Simulation summary

compound  space group  case  measured  theory  remark  result
K12MoO6  R-3  -  -  r2SCAN  -  spectral width of the transparent region above the lowest plasmon frequency 1.38 eV; photon-energy span of the hyperbolic band 0.00 eV; chroma √(a*² + b*²) 72; CIELAB L* 58; CIELAB a* 12; CIELAB yellow-blue coordinate b* 71
LaAl3Sn2O8  Pn-3m  (211) facet  -  r2SCAN  -  ionization potential 4.5 eV
Co20Zn3B6  Fm-3m  -  -  r2SCAN  -  volumetric mass density 8.42 g/cm³; energy relative to the most stable decomposition products 63 meV per atom; atomisation energy per atom 4.73 eV atom⁻¹; DOS at the Fermi level 0.95 per eV per atom
Cu2HgSnTe4  I-4  -  -  Boltzmann transport at a constant relaxation time (r²SCAN's bands fitted to HSE06's, with spin-orbit coupling)  -  maximum n-type power factor at room temperature (τ = 10 fs) 4.6 μW/(cm K²); maximum n-type power factor along the best axis at room temperature (τ = 10 fs) 5.4 μW/(cm K²); maximum p-type power factor at room temperature (τ = 10 fs) 4.4 μW/(cm K²); doping-optimized p-type power factor along the most favorable axis at room temperature for a 10 fs scattering time 4.4 μW/(cm K²); Seebeck coefficient α (no doping, 300 K) -158 μV K⁻¹; electron m*_cond at n = 10²⁰ cm⁻³ and 300 K 0.29 m_e
Ti2GaB2  P-6m2  -  -  PBEsol  -  calculated electronic band gap 0.0 eV
KAsTeS  Cc  -  -  r2SCAN  -  r2SCAN electronic dielectric constant 7.43
GaAlB2As4  I-4  -  -  r2SCAN  -  V/N 18 Å³/atom
SnGeSeS  Pmc21  -  -  r²SCAN+rVV10  -  modulus of rigidity 22 GPa; elastic modulus 53 GPa
Ta2H3  Pn-3m  -  -  r2SCAN  -  V/N 9 Å³/atom
CaDyTiNbO4N2  Pc  -  -  MS2  4f moments left out  magnetic moment per atom 0.0 μ_B/atom
WMoTe4  Pmma  temperature: 600, bands: hse06, carriers: holes, doping: 19  -  strained cells' stresses (r²SCAN)  -  longitudinal elastic constant supplied to AMSET 57 GPa
4H-silicon  P63/mmc  -  Si (diamond, Fd-3m): linear thermal expansion coefficient = 2.59 10⁻⁶/K (300 K), Grüneisen parameter = 0.44; Si (phase not stated): linear thermal expansion coefficient = 2.6 10⁻⁶/K (substrate, simulation input)  r²SCAN, quasi-harmonic to first order  -  direction-averaged linear expansion coefficient α_L(300 K) computed with the r2SCAN functional 2.8 10⁻⁶/K; mean α_L (r²SCAN, 300–1000 K) 3.9 10⁻⁶/K; average Grüneisen parameter at room temperature (r2SCAN) 0.50; α_V B_T (300 K, r²SCAN) 0.81 MPa/K; r2SCAN a-axis CTE at room temperature 2.8 10⁻⁶/K; r2SCAN b-axis CTE at room temperature 2.8 10⁻⁶/K
PdP2 (palladium diphosphide)  C2/c  -  -  r²SCAN+rVV10  -  B_0 125 GPa
SrNi2P2  I4/mmm  -  -  r2SCAN  -  signed spin polarisation of the current (majority +, minority −) 0.00 %; smallest principal value of the plasma frequency tensor 3.05 eV; ħω_p (largest principal component) 5.58 eV; ρ_0λ 10.8 10⁻¹⁶ Ω m²; product of bulk resistivity and mean free path along the most favourable axis 8.3 10⁻¹⁶ Ω m²; resistivity scaling figure of merit ρ_0 × λ (worst axis) 26.5 10⁻¹⁶ Ω m²
Ag2CdSiTe4  I-4  temperature: 600, bands: hse06, carriers: holes, doping: 19  -  strained cells' levels (r²SCAN, without spin-orbit coupling)  -  deformation potential E_def of the valence band 2.3 eV
Li2BaSnS4  I-42m  -  -  an independent-particle absorption spectrum (r²SCAN+rVV10, shifted to HSE06's gap)  -  calculated absorption onset relative to the band gap 0.53 eV; birefringence at a wavelength of 589 nm 0.022; refractive index at a wavelength of 589 nm 2.26
Ba3NbO6  P1  -  -  HSE06, on the structure from r²SCAN  -  ε_inf 4.17
Tl4SrTe3  I4/mcm  -  -  HSE06  -  calculated E_g (direct) 1.16 eV
In2SiS  P3m1  -  -  r2SCAN  -  magnetic moment per atom 0.0 μ_B/atom
CaCuTeF  P4/nmm  -  -  r2SCAN  -  B_0 63 GPa
Ba2Bi2O  Pccm  -  -  r2SCAN  -  V/N 38 Å³/atom
Ca2YSiO  Pnma  -  -  r2SCAN  -  V/N 20 Å³/atom
quadruple perovskite SrCu3Sn4O12  -  -  -  Boltzmann equation in the hybrid HSE06  -  average phonon linewidth-to-frequency ratio at room temperature from the Boltzmann transport equation with HSE06 1.09 %
SrNiAl2  Cmcm  -  -  r²SCAN, Reuss's bound at 300 K  -  r2SCAN-calculated K_Reuss at room temperature 54.7 GPa